| compound | symmetry | case | method | remark | enthalpy of formation [eV atom⁻¹] |
|---|---|---|---|---|---|
| SnHf$_2$SiO$_8$ | Pmmm | - | SevenNet-0 (machine-learned potential) | - | -2.72 |
| ilmenite-type calcium metastannate | - | - | DFT-PBEsol | doubtful: it includes the strain energy of another functional's geometry | -2.41 |
| AuLiSb | P-43m | - | PET-OMat-S (machine-learned potential) | - | -0.24 |
| TiHfS$_6$ | - | 2D slab | rSCAN | doubtful: it includes the strain energy of another functional's geometry | -1.26 |